DFT results

C2PtSi2Sn in Imm2, No. 44, (010) facet, 9.7 Å film
functional: GGA-PBE
IP: 4.84 eV